Computed values

Q: What does r2SCAN+rVV10 give for P21/c ZrO2 co-doped with 6.25% Gd and 6.25% Sc on the cation sublattice, charge-compensated by vacancies on 3.12% of O sites (zero external stress, random alloy modelled by one Zr28Gd2Sc2O62 SQS)?
A: The effective coordination number of O is 3.4 and the d_mean(O), bond length is 2.143 angstrom.

Task: estimate the r2SCAN+rVV10 result for Al0.83Sc0.17N in the layered hexagonal phase constrained flat, with anion-site O at 6.25% and compensating cation vacancies at 2.08% of cation sites (zero external stress, random alloy modelled by one Al39Sc8N45O3 SQS).
Answer: effective coordination number of O 3.4 and d_mean(O), bond length 1.928 angstrom

Task: estimate the r2SCAN+rVV10 result for polar orthorhombic (Pca21) Hf0.5Zr0.5O2 with Sn on 6.25% of the cation sites ((001) film at -2% biaxial strain, one quasi-random Hf15Zr15Sn2O64 cell).
Answer: effective coordination number of O 3.4 and d_mean(O), bond length 2.120 angstrom

Task: estimate the r2SCAN+rVV10 result for t-Hf0.5Zr0.5O2:Y (P42/nmc) with 12.5% Y on the cation sublattice and 3.12% charge-compensating V_O on the O sublattice (coherent with the (001) plane of the polar phase at 0% biaxial strain, in its own most stable orientation, one SQS supercell (Hf14Zr14Y4O62)) (remark: the tetragonal cell is distorted, and is tetragonal only on average).
Answer: effective coordination number of O 3.4 and d_mean(O), bond length 2.157 angstrom

Task: estimate the r2SCAN+rVV10 result for non-polar orthorhombic (Pbcn) HfO2 with Y on 6.25% of the cation sites, Ce on 3.12% of the cation sites and compensating vacancies on 1.56% of the O sites (stress-free, one quasi-random Hf29Y2CeO63 cell).
Answer: effective coordination number of O 2.9 and d_mean(O), bond length 2.087 angstrom

Q: What does r2SCAN+rVV10 give for t-Hf0.5Zr0.5O2:Ba (P42/nmc) with 6.25% Ba on the cation sublattice and 3.12% charge-compensating V_O on the O sublattice (zero external stress, random alloy modelled by one Hf15Zr15Ba2O62 SQS) (remark: the tetragonal cell is distorted, and is tetragonal only on average)?
A: The effective coordination number of O is 3.3 and the d_mean(O), bond length is 2.148 angstrom.

Task: estimate the r2SCAN+rVV10 result for monoclinic (P21/c) Hf0.5Zr0.5O2 with Gd on 6.25% of the cation sites and compensating vacancies on 1.56% of the O sites (clamped to the polar phase's (001) plane at -3% biaxial strain, in its own lowest orientation, one quasi-random Hf15Zr15Gd2O63 cell).
Answer: effective coordination number of O 3.3 and d_mean(O), bond length 2.109 angstrom

Task: estimate the r2SCAN+rVV10 result for Pca2_1 ZrO2:(Gd,Ti) with 12.5% Gd and 6.25% Ti on the cation sublattice and 3.12% charge-compensating V_O on the O sublattice (zero external stress, random alloy modelled by one Zr26Gd4Ti2O62 SQS) (remark: the polar phase is strongly distorted).
Answer: effective coordination number of O 3.3 and d_mean(O), bond length 2.139 angstrom

Q: What does r2SCAN+rVV10 give for antipolar orthorhombic (Pbca) HfO2 with La on 12.5% of the cation sites and Ta on 12.5% of the cation sites (stress-free, one quasi-random Hf24La4Ta4O64 cell)?
A: The effective coordination number of O is 3.2 and the d_mean(O), bond length is 2.135 angstrom.

Task: estimate the r2SCAN+rVV10 result for polar orthorhombic (Pca21) Hf0.5Zr0.5O2 with Mg on 9.38% of the cation sites and compensating vacancies on 4.69% of the O sites (stress-free, one quasi-random Zr15Hf14Mg3O61 cell).
Answer: effective coordination number of O 3.4 and d_mean(O), bond length 2.125 angstrom

Task: estimate the r2SCAN+rVV10 result for wurtzite-phase Al0.67Sc0.33N in which 2.08% of the anions are replaced by carbon and 2.08% by oxygen (zero external stress, random alloy modelled by one Al32Sc16CN46O SQS).
Answer: effective coordination number of O 3.5, d_mean(O), bond length 1.936 angstrom, effective coordination number of C 3.9 and d_mean(C), bond length 2.015 angstrom

Task: estimate the r2SCAN+rVV10 result for non-polar orthorhombic (Pbcn) Hf0.5Zr0.5O2 with Al on 12.5% of the cation sites and F on 6.25% of the anion sites (stress-free, one quasi-random Hf14Zr14Al4O60F4 cell).
Answer: effective coordination number of O 3.0, d_mean(O), bond length 2.079 angstrom, effective coordination number of F 1.9 and d_mean(F), bond length 2.014 angstrom

Task: estimate the r2SCAN+rVV10 result for gallium- and tantalum-codoped HfO2, space group Pbcn (No. 60), cation-site fractions 12.5% Ga and 12.5% Ta (zero external stress, random alloy modelled by one Hf24Ga4Ta4O64 SQS).
Answer: effective coordination number of O 2.9 and d_mean(O), bond length 2.051 angstrom

Q: What does r2SCAN+rVV10 give for tetragonal (P42/nmc) Hf0.5Zr0.5O2 doped with 6.25 at.% Ce (cation basis) (coherent with the (001) plane of the polar phase at -2% biaxial strain, in its own most stable orientation, one SQS supercell (Hf15Zr15Ce2O64))?
A: The effective coordination number of O is 3.4 and the d_mean(O), bond length is 2.152 angstrom.

Q: What does r2SCAN+rVV10 give for polar orthorhombic (Pca21) Hf0.5Zr0.5O2 with La on 12.5% of the cation sites and compensating vacancies on 3.12% of the O sites ((001) epitaxial film, +2% biaxial strain, alloy modeled by one Hf14Zr14La4O62 SQS) (remark: the polar phase is strongly distorted)?
A: The effective coordination number of O is 3.1 and the d_mean(O), bond length is 2.153 angstrom.

Task: estimate the r2SCAN+rVV10 result for polar orthorhombic (Pca21) Hf0.5Zr0.5O2 with Er on 6.25% of the cation sites and compensating vacancies on 1.56% of the O sites ((111) epitaxial film, 0% biaxial strain, alloy modeled by one Hf15Zr15Er2O63 SQS).
Answer: effective coordination number of O 3.4 and d_mean(O), bond length 2.140 angstrom

Q: What does r2SCAN+rVV10 give for Mg- and Mo-codoped o-ZrO2 (Pca2₁), Mg at 3.12% and Mo at 3.12% of the cation sublattice (zero external stress, random alloy modelled by one Zr30MgMoO64 SQS)?
A: The effective coordination number of O is 3.3 and the d_mean(O), bond length is 2.132 angstrom.

Q: What does r2SCAN+rVV10 give for tetragonal P42/nmc Hf0.5Zr0.5O2 co-doped with Ga on 6.25% of cation sites and F on 3.12% of anion sites (zero external stress, random alloy modelled by one Hf15Zr15Ga2O62F2 SQS) (remark: the tetragonal cell is distorted, and is tetragonal only on average)?
A: The effective coordination number of O is 3.2, the d_mean(O), bond length is 2.116 angstrom, the effective coordination number of F is 2.4 and the d_mean(F), bond length is 2.174 angstrom.

Q: What does r2SCAN+rVV10 give for Ce-substituted Pca2₁ Hf0.5Zr0.5O2, 12.5% of cation sites ((111) epitaxial film, -2% biaxial strain, alloy modeled by one Hf14Zr14Ce4O64 SQS)?
A: The effective coordination number of O is 3.4 and the d_mean(O), bond length is 2.140 angstrom.

Task: estimate the r2SCAN+rVV10 result for Y- and Nb-codoped o-HfO2 (Pca2₁), Y at 3.12% and Nb at 3.12% of the cation sublattice (zero external stress, random alloy modelled by one Hf30YNbO64 SQS).
Answer: effective coordination number of O 3.4 and d_mean(O), bond length 2.129 angstrom

Task: estimate the r2SCAN+rVV10 result for P21/c HfO2 co-doped with 12.5% Gd and 6.25% Si on the cation sublattice, charge-compensated by vacancies on 3.12% of O sites (zero external stress, random alloy modelled by one Hf26Gd4Si2O62 SQS).
Answer: effective coordination number of O 3.0 and d_mean(O), bond length 2.065 angstrom

Task: estimate the r2SCAN+rVV10 result for wurtzite Zn0.67Mg0.33O with Al on 4.17% of the cation sites and compensating vacancies on 2.08% of the cation sites (stress-free, one quasi-random Zn29Mg16Al2O48 cell).
Answer: effective coordination number of O 3.9 and d_mean(O), bond length 1.953 angstrom

Q: What does r2SCAN+rVV10 give for strontium-doped Hf0.5Zr0.5O2, monoclinic P21/c polymorph, 3.12% cation-site substitution, 1.56% of O sites vacant as compensation (coherent with the (111) plane of the polar phase at -1% biaxial strain, in its own most stable orientation, one SQS supercell (Zr16Hf15SrO63)) (remark: the monoclinic phase is strongly distorted)?
A: The effective coordination number of O is 3.2 and the d_mean(O), bond length is 2.124 angstrom.

Task: estimate the r2SCAN+rVV10 result for Sn-substituted wurtzite Zn0.67Mg0.33O (cation-site fraction 2.08%) with compensating cation vacancies (cation-site fraction 2.08%) (zero external stress, random alloy modelled by one Zn30Mg16SnO48 SQS).
Answer: effective coordination number of O 3.9 and d_mean(O), bond length 1.969 angstrom

Task: estimate the r2SCAN+rVV10 result for polar orthorhombic (Pca21) Hf0.5Zr0.5O2 with Mg on 3.12% of the cation sites and compensating vacancies on 1.56% of the O sites (clamped to the polar phase's (111) plane at +3% biaxial strain, in its own lowest orientation, one quasi-random Zr16Hf15MgO63 cell).
Answer: effective coordination number of O 3.3 and d_mean(O), bond length 2.145 angstrom

Task: estimate the r2SCAN+rVV10 result for In- and Ta-codoped o-ZrO2 (Pca2₁), In at 6.25% and Ta at 6.25% of the cation sublattice (zero external stress, random alloy modelled by one Zr28In2Ta2O64 SQS).
Answer: effective coordination number of O 3.4 and d_mean(O), bond length 2.138 angstrom

Task: estimate the r2SCAN+rVV10 result for antipolar orthorhombic Pbca Hf0.5Zr0.5O2 with a bismuth cation fraction of 18.8% and a compensating oxygen-vacancy concentration of 4.69% of O sites (zero external stress, random alloy modelled by one Hf13Zr13Bi6O61 SQS).
Answer: effective coordination number of O 3.3 and d_mean(O), bond length 2.148 angstrom

Task: estimate the r2SCAN+rVV10 result for P42/nmc-phase ZrO2 with 6.25% Al and 6.25% Ga cation substitution, compensated by vacancies on 3.12% of the O sites (zero external stress, random alloy modelled by one Zr28Al2Ga2O62 SQS) (remark: the tetragonal cell is distorted, and is tetragonal only on average).
Answer: effective coordination number of O 3.2 and d_mean(O), bond length 2.103 angstrom

Task: estimate the r2SCAN+rVV10 result for antipolar orthorhombic Pbca Hf0.5Zr0.5O2 with a lanthanum cation fraction of 6.25% and a compensating oxygen-vacancy concentration of 1.56% of O sites (coherent with the (001) plane of the polar phase at -3% biaxial strain, in its own most stable orientation, one SQS supercell (Hf15Zr15La2O63)).
Answer: effective coordination number of O 3.3 and d_mean(O), bond length 2.137 angstrom

Q: What does r2SCAN+rVV10 give for Ti-substituted Pca2₁ Hf0.5Zr0.5O2, 6.25% of cation sites ((111) epitaxial film, -1% biaxial strain, alloy modeled by one Hf15Zr15Ti2O64 SQS)?
A: The effective coordination number of O is 3.4 and the d_mean(O), bond length is 2.120 angstrom.

Task: estimate the r2SCAN+rVV10 result for polar orthorhombic (Pca21) Hf0.5Zr0.5O2 with Y on 6.25% of the cation sites and F on 3.12% of the anion sites (zero external stress, random alloy modelled by one Hf15Zr15Y2O62F2 SQS).
Answer: effective coordination number of O 3.4, d_mean(O), bond length 2.141 angstrom, effective coordination number of F 3.0 and d_mean(F), bond length 2.212 angstrom

Q: What does r2SCAN+rVV10 give for antipolar orthorhombic (Pbca) HfO2 with La on 6.25% of the cation sites, Gd on 6.25% of the cation sites and compensating vacancies on 3.12% of the O sites (stress-free, one quasi-random Hf28La2Gd2O62 cell)?
A: The effective coordination number of O is 3.3 and the d_mean(O), bond length is 2.140 angstrom.